Compound; Symmetry; Method; Magnetization M [Bohr magnetons per atom]
Cu3AsSe4; Pmn21; r2SCANh; 0.0
scheelite-type thallous perrhenate; -; DFT-r2SCAN; 0.0
Ca3Nb2O8; Cmce; DFT-HSE06; 0.0
orthorhombic CaYZn4; Imm2; DFT-r2SCAN; 0.0
BaNb2O6; Pbam; DFT-HSE06; 0.0
orthorhombic Sc4TaN5; Immm; DFT-r2SCAN; 0.0
HfTe3; P21/m; optB86b-vdW; 0.0
orthorhombic Sr3MgIn; Cmcm; r2SCAN+rVV10; 0.0